Relaxed structures from a DFT study of a neutral In atom on Ge's site in H-covered Ge(001)-2×1

They can include metastable forms and reference structures, such as a clean host or a free molecule. Learned potentials proposed many of the starting structures, and made any amorphous part.

A slab (Ge111H24In), relaxed in r2SCAN+rVV10 with the first 32 atoms held:
136
Lattice="11.3144 0 0 0 11.3144 0 0 0 32.5" pbc="T T F"
H 3.415 0.586 6
H 9.072 0.586 6
H 5.071 2.242 6
H 10.728 2.242 6
H 0.586 3.415 6
H 6.244 3.415 6
H 2.242 5.071 6
H 7.899 5.071 6
H 3.415 6.244 6
H 9.072 6.244 6
H 5.071 7.899 6
H 10.728 7.899 6
H 0.586 9.072 6
H 6.244 9.072 6
H 2.242 10.728 6
H 7.899 10.728 6
Ge 4.243 1.414 7
Ge 9.9 1.414 7
Ge 1.414 4.243 7
Ge 7.072 4.243 7
Ge 4.243 7.072 7
Ge 9.9 7.072 7
Ge 1.414 9.9 7
Ge 7.072 9.9 7
Ge 0 0 8.414
Ge 5.657 0 8.414
Ge 2.829 2.829 8.414
Ge 8.486 2.829 8.414
Ge 0 5.657 8.414
Ge 5.657 5.657 8.414
Ge 2.829 8.486 8.414
Ge 8.486 8.486 8.414
Ge 1.414 1.415 9.817
Ge 7.071 1.414 9.824
Ge 4.243 4.243 9.824
Ge 9.9 4.243 9.818
Ge 1.414 7.071 9.824
Ge 7.071 7.071 9.818
Ge 4.243 9.9 9.818
Ge 9.9 9.9 9.824
Ge 2.829 0 11.227
Ge 8.486 0 11.24
Ge 0 2.829 11.227
Ge 5.657 2.828 11.24
Ge 2.828 5.657 11.24
Ge 8.485 5.657 11.229
Ge 0 8.486 11.24
Ge 5.657 8.485 11.228
Ge 4.238 1.409 12.645
Ge 9.905 1.42 12.644
Ge 1.409 4.238 12.645
Ge 7.076 4.248 12.646
Ge 4.248 7.076 12.646
Ge 9.895 7.067 12.646
Ge 1.42 9.905 12.644
Ge 7.066 9.895 12.645
Ge 0.008 0.008 14.061
Ge 2.821 2.821 14.061
Ge 8.494 2.836 14.062
Ge 11.306 5.65 14.063
Ge 5.663 5.663 14.063
Ge 2.835 8.494 14.062
Ge 8.479 8.479 14.063
Ge 5.649 11.306 14.062
Ge 7.072 1.414 15.449
Ge 1.414 7.072 15.449
Ge 1.414 1.414 15.494
Ge 4.241 4.242 15.452
Ge 9.899 4.243 15.497
Ge 7.071 7.071 15.493
Ge 4.243 9.899 15.497
Ge 9.902 9.902 15.451
Ge 2.828 0.002 16.925
Ge 8.486 0.001 16.862
Ge 0.001 2.829 16.925
Ge 5.658 2.826 16.86
Ge 2.826 5.658 16.86
Ge 8.483 5.659 16.925
Ge 0 8.486 16.862
Ge 5.658 8.483 16.925
Ge 4.271 1.435 18.305
Ge 9.874 1.394 18.303
Ge 7.043 4.221 18.302
Ge 1.435 4.271 18.305
Ge 4.221 7.043 18.302
Ge 9.919 7.1 18.302
Ge 1.394 9.875 18.303
Ge 7.1 9.919 18.302
Ge 5.693 0.022 19.725
Ge 8.453 2.807 19.728
Ge 2.869 2.87 19.718
Ge 5.622 5.623 19.734
Ge 0.022 5.693 19.724
Ge 2.807 8.454 19.728
Ge 8.513 8.514 19.734
Ge 11.277 11.277 19.722
Ge 1.417 1.418 21.011
Ge 9.881 4.265 21.051
Ge 7.066 7.067 21.05
Ge 4.265 9.881 21.051
Ge 7.075 1.412 21.216
Ge 4.243 4.243 21.244
Ge 1.412 7.075 21.216
Ge 9.898 9.898 21.233
Ge 2.832 0.003 22.386
Ge 0.002 2.833 22.386
Ge 8.454 5.659 22.461
Ge 5.659 8.454 22.461
Ge 5.682 2.829 22.699
Ge 2.829 5.682 22.699
Ge 11.312 8.471 22.693
Ge 8.471 11.312 22.693
Ge 9.993 1.492 23.936
Ge 1.492 9.994 23.936
Ge 4.167 1.327 23.951
Ge 1.327 4.167 23.951
Ge 7.118 4.326 24.02
Ge 9.795 7.022 23.999
Ge 4.327 7.118 24.02
Ge 7.022 9.795 24
Ge 0.542 0.543 25.212
Ge 2.305 2.305 25.21
Ge 9.032 3.352 25.208
Ge 10.781 5.131 25.218
Ge 3.352 9.032 25.208
Ge 5.131 10.781 25.218
Ge 8.054 8.053 25.38
In 6.171 6.171 25.706
H 0.155 0.155 26.648
H 8.735 8.734 26.584
H 2.684 2.685 26.65
H 8.691 2.942 26.651
H 11.18 5.483 26.661
H 2.942 8.691 26.652
H 5.483 11.179 26.661
H 5.694 5.696 27.294

A slab (Ge111H24In), relaxed in r2SCAN+rVV10 with the first 32 atoms held:
136
Lattice="11.3144 0 0 0 11.3144 0 0 0 32.5" pbc="T T F"
H 3.415 0.586 6
H 9.072 0.586 6
H 5.071 2.242 6
H 10.728 2.242 6
H 0.586 3.415 6
H 6.244 3.415 6
H 2.242 5.071 6
H 7.899 5.071 6
H 3.415 6.244 6
H 9.072 6.244 6
H 5.071 7.899 6
H 10.728 7.899 6
H 0.586 9.072 6
H 6.244 9.072 6
H 2.242 10.728 6
H 7.899 10.728 6
Ge 4.243 1.414 7
Ge 9.9 1.414 7
Ge 1.414 4.243 7
Ge 7.072 4.243 7
Ge 4.243 7.072 7
Ge 9.9 7.072 7
Ge 1.414 9.9 7
Ge 7.072 9.9 7
Ge 0 0 8.414
Ge 5.657 0 8.414
Ge 2.829 2.829 8.414
Ge 8.486 2.829 8.414
Ge 0 5.657 8.414
Ge 5.657 5.657 8.414
Ge 2.829 8.486 8.414
Ge 8.486 8.486 8.414
Ge 1.414 1.415 9.817
Ge 7.071 1.414 9.824
Ge 4.243 4.243 9.824
Ge 9.9 4.243 9.817
Ge 1.414 7.071 9.824
Ge 7.072 7.072 9.817
Ge 4.243 9.9 9.817
Ge 9.9 9.9 9.824
Ge 2.828 -0.001 11.227
Ge 8.486 0 11.242
Ge 0 2.829 11.229
Ge 5.656 2.827 11.241
Ge 2.829 5.657 11.242
Ge 8.486 5.658 11.228
Ge 0 8.485 11.241
Ge 5.658 8.486 11.229
Ge 4.236 1.407 12.645
Ge 9.905 1.421 12.646
Ge 1.409 4.237 12.647
Ge 7.077 4.248 12.642
Ge 4.249 7.077 12.646
Ge 9.895 7.066 12.647
Ge 1.419 9.905 12.645
Ge 7.066 9.895 12.647
Ge 0.008 0.007 14.063
Ge 2.82 2.819 14.065
Ge 8.492 2.839 14.062
Ge 11.307 5.65 14.066
Ge 5.668 5.663 14.062
Ge 2.836 8.494 14.063
Ge 8.478 8.479 14.066
Ge 5.647 11.306 14.065
Ge 7.069 1.417 15.447
Ge 4.245 4.241 15.447
Ge 1.411 1.413 15.5
Ge 9.897 4.245 15.498
Ge 1.416 7.072 15.452
Ge 7.073 7.069 15.498
Ge 4.242 9.897 15.5
Ge 9.901 9.902 15.452
Ge 2.828 0 16.931
Ge 8.481 0.002 16.858
Ge 5.66 2.832 16.862
Ge 11.306 2.826 16.929
Ge 2.831 5.652 16.858
Ge 8.491 5.662 16.936
Ge 0.001 8.487 16.864
Ge 5.655 8.478 16.929
Ge 4.269 1.441 18.303
Ge 9.859 1.394 18.309
Ge 7.05 4.221 18.307
Ge 1.432 4.269 18.296
Ge 4.222 7.031 18.309
Ge 9.931 7.103 18.317
Ge 1.389 9.875 18.309
Ge 7.098 9.918 18.296
Ge 5.697 0.028 19.715
Ge 8.451 2.809 19.746
Ge 2.857 2.869 19.715
Ge 5.637 5.623 19.746
Ge 0.038 5.686 19.735
Ge 2.796 8.439 19.725
Ge 8.514 8.524 19.735
Ge 11.267 11.282 19.725
Ge 1.401 1.421 21.018
Ge 4.25 9.887 21.018
Ge 9.883 4.279 21.06
Ge 7.107 7.055 21.06
Ge 7.048 1.424 21.228
Ge 4.252 4.22 21.227
Ge 1.421 7.066 21.247
Ge 9.894 9.907 21.248
Ge 0.008 2.855 22.403
Ge 5.683 8.494 22.403
Ge 2.779 11.265 22.367
Ge 8.44 5.612 22.487
Ge 8.49 0.045 22.707
Ge 5.606 2.778 22.713
Ge 2.874 5.662 22.707
Ge 11.287 8.458 22.717
Ge 4.102 1.274 23.897
Ge 1.473 9.959 23.947
Ge 10.014 1.531 23.981
Ge 1.361 4.172 23.965
Ge 9.796 6.967 23.99
Ge 4.359 7.185 23.981
Ge 7.001 9.847 23.965
In 7.066 4.237 24.278
Ge 0.545 0.518 25.213
Ge 2.303 2.276 25.207
Ge 3.346 9.03 25.212
Ge 5.105 10.788 25.207
Ge 10.856 5.148 25.276
Ge 7.976 8.027 25.276
Ge 9.192 3.311 25.464
Ge 6.139 6.363 25.464
H 0.154 0.134 26.649
H 2.725 2.638 26.641
H 2.962 8.639 26.649
H 5.466 11.211 26.64
H 0.026 5.612 26.662
H 8.44 8.512 26.662
H 9.204 2.794 26.914
H 5.622 6.375 26.914

A slab (Ge111H24In), relaxed in r2SCAN+rVV10 with the first 32 atoms held:
136
Lattice="11.3144 0 0 0 11.3144 0 0 0 32.5" pbc="T T F"
H 3.415 0.586 6
H 9.072 0.586 6
H 5.071 2.242 6
H 10.728 2.242 6
H 0.586 3.415 6
H 6.244 3.415 6
H 2.242 5.071 6
H 7.899 5.071 6
H 3.415 6.244 6
H 9.072 6.244 6
H 5.071 7.899 6
H 10.728 7.899 6
H 0.586 9.072 6
H 6.244 9.072 6
H 2.242 10.728 6
H 7.899 10.728 6
Ge 4.243 1.414 7
Ge 9.9 1.414 7
Ge 1.414 4.243 7
Ge 7.072 4.243 7
Ge 4.243 7.072 7
Ge 9.9 7.072 7
Ge 1.414 9.9 7
Ge 7.072 9.9 7
Ge 0 0 8.414
Ge 5.657 0 8.414
Ge 2.829 2.829 8.414
Ge 8.486 2.829 8.414
Ge 0 5.657 8.414
Ge 5.657 5.657 8.414
Ge 2.829 8.486 8.414
Ge 8.486 8.486 8.414
Ge 1.414 1.415 9.819
Ge 7.072 1.414 9.822
Ge 4.242 4.244 9.822
Ge 9.9 4.243 9.819
Ge 1.415 7.071 9.823
Ge 7.071 7.072 9.819
Ge 4.243 9.9 9.819
Ge 9.899 9.901 9.823
Ge 2.829 0.001 11.23
Ge 8.486 0 11.241
Ge 0 2.829 11.231
Ge 5.657 2.829 11.234
Ge 2.828 5.657 11.241
Ge 8.485 5.657 11.23
Ge 0 8.486 11.237
Ge 5.657 8.486 11.231
Ge 4.241 1.413 12.642
Ge 9.904 1.419 12.648
Ge 1.41 4.238 12.647
Ge 7.073 4.244 12.642
Ge 4.247 7.076 12.648
Ge 9.896 7.068 12.644
Ge 1.418 9.904 12.644
Ge 7.066 9.897 12.648
Ge 0.007 0.005 14.064
Ge 2.826 2.822 14.063
Ge 8.488 2.836 14.063
Ge 5.664 5.66 14.063
Ge 11.307 5.653 14.064
Ge 2.833 8.493 14.064
Ge 8.481 8.479 14.064
Ge 5.65 11.312 14.063
Ge 1.42 1.411 15.489
Ge 7.073 1.413 15.459
Ge 4.241 4.244 15.459
Ge 9.894 4.247 15.489
Ge 1.413 7.073 15.457
Ge 7.075 7.066 15.489
Ge 4.239 9.906 15.489
Ge 9.901 9.899 15.457
Ge 0 2.829 16.903
Ge 5.657 2.829 16.871
Ge 2.826 5.66 16.876
Ge 8.488 5.66 16.931
Ge 0 8.486 16.877
Ge 5.657 8.486 16.903
Ge 2.826 11.312 16.931
Ge 8.488 11.312 16.876
Ge 4.263 1.435 18.309
Ge 9.898 1.394 18.296
Ge 7.051 4.223 18.309
Ge 1.415 4.263 18.296
Ge 4.223 7.07 18.296
Ge 9.924 7.096 18.322
Ge 1.389 9.876 18.321
Ge 7.091 9.902 18.296
Ge 5.694 0.014 19.716
Ge 8.472 2.792 19.717
Ge 2.842 2.866 19.717
Ge 5.62 5.644 19.716
Ge 0.029 5.682 19.749
Ge 2.804 8.457 19.749
Ge 8.51 8.515 19.749
Ge 11.285 11.29 19.749
Ge 1.429 1.411 21.069
Ge 9.885 4.247 21.07
Ge 7.075 7.057 21.07
Ge 4.239 9.915 21.069
Ge 7.094 1.392 21.164
Ge 4.22 4.266 21.164
Ge 1.42 7.066 21.25
Ge 9.894 9.906 21.25
Ge 0 2.829 22.427
Ge 5.657 8.486 22.427
Ge 8.492 5.664 22.481
Ge 2.822 11.308 22.481
Ge 8.458 0.028 22.697
Ge 2.856 5.63 22.697
Ge 0 8.486 22.702
In 5.657 2.829 22.823
Ge 9.949 1.529 23.988
Ge 1.365 4.128 23.988
Ge 9.844 7.016 23.994
Ge 4.358 7.121 23.988
Ge 6.956 9.851 23.988
Ge 1.47 9.956 23.994
Ge 4.092 1.264 24.132
Ge 7.222 4.394 24.133
Ge 0.44 0.481 25.257
Ge 2.202 2.227 25.322
Ge 9.112 3.431 25.322
Ge 10.874 5.177 25.257
Ge 6.259 6.284 25.322
Ge 8.005 8.046 25.257
Ge 3.309 8.926 25.257
Ge 5.055 10.688 25.322
H 0.013 0.065 26.675
H 11.301 5.592 26.675
H 2.894 8.499 26.675
H 8.42 8.473 26.675
H 2.515 2.644 26.769
H 8.799 3.014 26.77
H 5.842 5.971 26.77
H 5.472 11.001 26.769

A slab (Ge111H24In), relaxed in r2SCAN+rVV10 with the first 32 atoms held:
136
Lattice="11.3144 0 0 0 11.3144 0 0 0 32.5" pbc="T T F"
H 3.415 0.586 6
H 9.072 0.586 6
H 5.071 2.242 6
H 10.728 2.242 6
H 0.586 3.415 6
H 6.244 3.415 6
H 2.242 5.071 6
H 7.899 5.071 6
H 3.415 6.244 6
H 9.072 6.244 6
H 5.071 7.899 6
H 10.728 7.899 6
H 0.586 9.072 6
H 6.244 9.072 6
H 2.242 10.728 6
H 7.899 10.728 6
Ge 4.243 1.414 7
Ge 9.9 1.414 7
Ge 1.414 4.243 7
Ge 7.072 4.243 7
Ge 4.243 7.072 7
Ge 9.9 7.072 7
Ge 1.414 9.9 7
Ge 7.072 9.9 7
Ge 0 0 8.414
Ge 5.657 0 8.414
Ge 2.829 2.829 8.414
Ge 8.486 2.829 8.414
Ge 0 5.657 8.414
Ge 5.657 5.657 8.414
Ge 2.829 8.486 8.414
Ge 8.486 8.486 8.414
Ge 1.414 1.415 9.816
Ge 7.072 1.414 9.826
Ge 4.243 4.243 9.826
Ge 9.901 4.242 9.815
Ge 1.414 7.071 9.826
Ge 7.07 7.073 9.815
Ge 4.243 9.9 9.816
Ge 9.9 9.9 9.826
Ge 2.828 0 11.224
Ge 8.486 0 11.244
Ge 0.001 2.828 11.229
Ge 5.658 2.83 11.243
Ge 2.829 5.657 11.244
Ge 8.486 5.657 11.219
Ge -0.001 8.485 11.243
Ge 5.656 8.487 11.229
Ge 4.235 1.407 12.643
Ge 9.907 1.421 12.649
Ge 1.408 4.236 12.649
Ge 7.082 4.254 12.641
Ge 4.249 7.078 12.649
Ge 9.889 7.061 12.641
Ge 1.421 9.908 12.643
Ge 7.065 9.894 12.649
Ge 0.011 0.007 14.065
Ge 2.821 2.817 14.065
Ge 8.496 2.844 14.063
Ge 11.299 5.647 14.063
Ge 5.672 5.668 14.063
Ge 2.835 8.497 14.065
Ge 8.475 8.47 14.063
Ge 5.646 11.307 14.065
Ge 7.068 1.424 15.441
Ge 4.253 4.24 15.441
Ge 1.404 7.075 15.441
Ge 9.903 9.89 15.441
Ge 1.415 1.413 15.504
Ge 9.901 4.242 15.51
Ge 7.07 7.073 15.51
Ge 4.241 9.902 15.505
Ge 8.485 0 16.83
Ge 2.828 5.657 16.83
Ge 2.828 0 16.946
Ge 0.004 2.825 16.946
Ge 5.66 2.831 16.867
Ge 8.486 5.657 16.945
Ge 5.653 8.49 16.947
Ge 11.311 8.483 16.867
Ge 4.272 1.444 18.317
Ge 9.87 1.36 18.293
Ge 7.044 4.216 18.321
Ge 1.469 4.273 18.293
Ge 4.188 7.042 18.293
Ge 9.927 7.099 18.321
Ge 1.384 9.871 18.317
Ge 7.101 9.955 18.293
Ge 5.701 0.046 19.749
Ge 8.462 2.77 19.723
Ge 2.875 2.873 19.749
Ge 5.598 5.634 19.722
Ge 0.059 5.681 19.723
Ge 2.782 8.441 19.749
Ge 8.509 8.545 19.722
Ge 11.27 11.268 19.749
Ge 1.42 1.409 21.032
Ge 9.956 4.187 20.97
Ge 7.015 7.128 20.97
Ge 4.237 9.906 21.032
Ge 7.073 1.432 21.276
Ge 4.26 4.245 21.276
Ge 1.397 7.07 21.276
Ge 9.898 9.883 21.276
Ge 2.828 0 22.409
Ge 0.007 2.822 22.417
Ge 5.65 8.493 22.417
In 8.485 5.657 22.477
Ge 8.486 0 22.722
Ge 2.829 5.657 22.722
Ge 5.658 2.829 22.775
Ge 0 8.485 22.775
Ge 4.143 1.315 23.972
Ge 9.979 1.513 23.991
Ge 1.316 4.164 23.991
Ge 4.342 7.151 23.991
Ge 6.992 9.801 23.991
Ge 1.514 10 23.972
Ge 7.097 4.268 24.147
Ge 9.874 7.046 24.147
Ge 0.533 0.535 25.237
Ge 2.294 2.296 25.237
Ge 3.363 9.018 25.237
Ge 5.125 10.78 25.237
Ge 9.023 3.338 25.331
Ge 10.805 5.12 25.331
Ge 6.167 6.195 25.331
Ge 7.949 7.976 25.331
H 0.154 0.141 26.674
H 2.687 2.675 26.674
H 2.97 8.64 26.674
H 5.503 11.173 26.674
H 8.791 2.869 26.781
H 11.274 5.352 26.781
H 5.697 5.963 26.781
H 8.181 8.446 26.781

A slab (Ge111H24In), relaxed in r2SCAN+rVV10 with the first 32 atoms held:
136
Lattice="11.3144 0 0 0 11.3144 0 0 0 32.5" pbc="T T F"
H 3.415 0.586 6
H 9.072 0.586 6
H 5.071 2.242 6
H 10.728 2.242 6
H 0.586 3.415 6
H 6.244 3.415 6
H 2.242 5.071 6
H 7.899 5.071 6
H 3.415 6.244 6
H 9.072 6.244 6
H 5.071 7.899 6
H 10.728 7.899 6
H 0.586 9.072 6
H 6.244 9.072 6
H 2.242 10.728 6
H 7.899 10.728 6
Ge 4.243 1.414 7
Ge 9.9 1.414 7
Ge 1.414 4.243 7
Ge 7.072 4.243 7
Ge 4.243 7.072 7
Ge 9.9 7.072 7
Ge 1.414 9.9 7
Ge 7.072 9.9 7
Ge 0 0 8.414
Ge 5.657 0 8.414
Ge 2.829 2.829 8.414
Ge 8.486 2.829 8.414
Ge 0 5.657 8.414
Ge 5.657 5.657 8.414
Ge 2.829 8.486 8.414
Ge 8.486 8.486 8.414
Ge 1.414 1.414 9.819
Ge 7.071 1.415 9.825
Ge 4.243 4.243 9.818
Ge 9.9 4.243 9.819
Ge 1.415 7.071 9.825
Ge 7.072 7.072 9.818
Ge 4.243 9.9 9.819
Ge 9.9 9.9 9.822
Ge 2.828 0 11.232
Ge 8.487 -0.001 11.24
Ge 0 2.828 11.232
Ge 5.654 2.833 11.237
Ge 2.833 5.653 11.237
Ge 8.486 5.658 11.232
Ge -0.001 8.486 11.24
Ge 5.658 8.485 11.232
Ge 4.237 1.416 12.644
Ge 9.904 1.417 12.648
Ge 1.416 4.236 12.644
Ge 7.07 4.249 12.644
Ge 4.25 7.07 12.644
Ge 9.897 7.069 12.648
Ge 1.417 9.903 12.648
Ge 7.069 9.896 12.648
Ge 0.006 0.006 14.07
Ge 5.652 0.003 14.058
Ge 2.821 2.82 14.073
Ge 8.483 2.834 14.058
Ge 0.003 5.651 14.059
Ge 5.666 5.665 14.074
Ge 2.835 8.483 14.059
Ge 8.48 8.48 14.071
Ge 1.411 1.41 15.506
Ge 7.068 1.417 15.462
Ge 4.243 4.243 15.462
Ge 9.9 4.243 15.469
Ge 1.418 7.068 15.462
Ge 7.076 7.076 15.507
Ge 4.243 9.9 15.469
Ge 9.9 9.9 15.464
Ge 8.483 0.002 16.879
Ge 5.655 2.83 16.883
Ge 11.289 2.832 16.915
Ge 2.83 5.655 16.883
Ge 8.511 5.653 16.916
Ge 0.002 8.483 16.879
Ge 5.653 8.511 16.916
Ge 2.833 11.289 16.916
Ge 4.246 1.417 18.292
Ge 9.872 1.392 18.323
Ge 1.417 4.246 18.292
Ge 7.069 4.24 18.292
Ge 4.24 7.069 18.292
Ge 9.928 7.093 18.324
Ge 1.392 9.872 18.324
Ge 7.094 9.928 18.324
Ge 5.684 0.043 19.748
Ge 2.811 2.81 19.686
Ge 8.443 2.802 19.748
Ge 0.044 5.684 19.748
Ge 5.675 5.675 19.685
Ge 2.802 8.443 19.748
Ge 8.529 8.529 19.757
Ge 11.272 11.272 19.756
Ge 1.402 1.403 21.046
Ge 7.083 7.083 21.047
Ge 9.9 4.243 21.058
Ge 4.243 9.9 21.058
Ge 7.073 1.413 21.271
In 4.243 4.244 21.265
Ge 1.413 7.073 21.271
Ge 9.9 9.901 21.258
Ge 2.842 0.011 22.438
Ge 0.01 2.842 22.438
Ge 8.475 5.643 22.438
Ge 5.644 8.475 22.438
Ge 11.31 8.49 22.73
Ge 8.49 11.31 22.73
Ge 5.709 2.776 22.821
Ge 2.776 5.709 22.822
Ge 4.181 1.307 24.041
Ge 9.985 1.513 24.001
Ge 1.307 4.18 24.041
Ge 7.178 4.305 24.041
Ge 9.815 6.972 24.001
Ge 4.305 7.178 24.041
Ge 6.972 9.815 24.001
Ge 1.513 9.985 24.001
Ge 0.535 0.535 25.257
Ge 2.299 2.298 25.271
Ge 9.033 3.36 25.315
Ge 10.768 5.126 25.315
Ge 6.187 6.187 25.271
Ge 7.951 7.951 25.257
Ge 3.359 9.033 25.315
Ge 5.127 10.767 25.316
H 0.148 0.149 26.696
H 2.664 2.664 26.721
H 8.649 2.94 26.744
H 11.152 5.547 26.743
H 5.822 5.822 26.721
H 8.337 8.337 26.695
H 2.939 8.649 26.744
H 5.547 11.152 26.744

A slab (Ge111H24In), relaxed in r2SCAN+rVV10 with the first 32 atoms held:
136
Lattice="11.3144 0 0 0 11.3144 0 0 0 32.5" pbc="T T F"
H 3.415 0.586 6
H 9.072 0.586 6
H 5.071 2.242 6
H 10.728 2.242 6
H 0.586 3.415 6
H 6.244 3.415 6
H 2.242 5.071 6
H 7.899 5.071 6
H 3.415 6.244 6
H 9.072 6.244 6
H 5.071 7.899 6
H 10.728 7.899 6
H 0.586 9.072 6
H 6.244 9.072 6
H 2.242 10.728 6
H 7.899 10.728 6
Ge 4.243 1.414 7
Ge 9.9 1.414 7
Ge 1.414 4.243 7
Ge 7.072 4.243 7
Ge 4.243 7.072 7
Ge 9.9 7.072 7
Ge 1.414 9.9 7
Ge 7.072 9.9 7
Ge 0 0 8.414
Ge 5.657 0 8.414
Ge 2.829 2.829 8.414
Ge 8.486 2.829 8.414
Ge 0 5.657 8.414
Ge 5.657 5.657 8.414
Ge 2.829 8.486 8.414
Ge 8.486 8.486 8.414
Ge 1.414 1.414 9.815
Ge 7.072 1.414 9.827
Ge 4.243 4.242 9.826
Ge 9.9 4.243 9.817
Ge 1.414 7.071 9.826
Ge 7.072 7.071 9.811
Ge 4.244 9.899 9.817
Ge 9.901 9.9 9.826
Ge 2.828 0.001 11.226
Ge 8.487 0 11.246
Ge 0.001 2.828 11.227
Ge 5.657 2.828 11.246
Ge 2.829 5.657 11.246
Ge 8.482 5.661 11.223
Ge 0 8.486 11.246
Ge 5.661 8.482 11.223
Ge 4.235 1.406 12.648
Ge 9.909 1.423 12.648
Ge 1.406 4.235 12.648
Ge 7.076 4.256 12.644
Ge 4.256 7.076 12.644
Ge 9.887 7.067 12.644
Ge 1.423 9.908 12.648
Ge 7.067 9.886 12.644
Ge 0.01 0.01 14.07
Ge 2.819 2.819 14.07
Ge 8.497 2.849 14.059
Ge 11.294 5.646 14.06
Ge 5.666 5.665 14.074
Ge 2.849 8.496 14.059
Ge 8.478 8.478 14.074
Ge 5.647 11.294 14.059
Ge 7.072 1.414 15.419
Ge 1.415 7.072 15.419
Ge 1.415 1.414 15.511
Ge 4.24 4.239 15.458
Ge 9.894 4.249 15.514
Ge 7.072 7.072 15.512
Ge 4.249 9.894 15.513
Ge 9.904 9.903 15.458
Ge 8.481 0.023 16.845
Ge 5.663 2.805 16.844
Ge 2.805 5.662 16.845
Ge 0.023 8.48 16.845
Ge 11.312 2.831 16.948
Ge 2.832 11.312 16.948
Ge 8.481 5.662 16.96
Ge 5.662 8.481 16.96
Ge 4.275 1.439 18.319
Ge 9.868 1.389 18.319
Ge 7.02 4.194 18.299
Ge 1.439 4.275 18.319
Ge 4.194 7.02 18.299
Ge 9.949 7.123 18.299
Ge 1.389 9.868 18.319
Ge 7.123 9.948 18.299
Ge 5.7 0.029 19.747
Ge 8.443 2.799 19.747
Ge 2.855 2.855 19.75
Ge 5.555 5.555 19.7
Ge 0.029 5.7 19.747
Ge 2.799 8.443 19.747
Ge 8.588 8.588 19.7
Ge 11.288 11.288 19.75
Ge 1.414 1.414 21.037
In 7.073 7.07 21.046
Ge 9.91 4.233 21.055
Ge 4.233 9.91 21.055
Ge 7.072 1.414 21.265
Ge 4.223 4.223 21.258
Ge 1.414 7.071 21.265
Ge 9.92 9.92 21.258
Ge 2.82 0.008 22.427
Ge 0.009 2.819 22.427
Ge 8.551 5.592 22.518
Ge 5.593 8.55 22.517
Ge 5.665 2.832 22.731
Ge 2.832 5.665 22.731
Ge 11.311 8.477 22.731
Ge 8.477 11.311 22.731
Ge 4.16 1.325 23.994
Ge 9.983 1.503 23.994
Ge 1.326 4.159 23.993
Ge 1.503 9.983 23.994
Ge 7.182 4.293 24.053
Ge 9.849 6.961 24.053
Ge 4.294 7.182 24.052
Ge 6.961 9.849 24.052
Ge 0.532 0.531 25.246
Ge 2.297 2.296 25.246
Ge 9.041 3.331 25.327
Ge 10.812 5.102 25.327
Ge 6.188 6.188 25.26
Ge 7.955 7.954 25.26
Ge 3.331 9.04 25.326
Ge 5.103 10.811 25.327
H 0.152 0.151 26.688
H 2.677 2.676 26.688
H 5.823 5.824 26.711
H 8.318 8.318 26.711
H 8.722 2.893 26.769
H 11.249 5.42 26.768
H 2.895 8.721 26.768
H 5.421 11.248 26.769
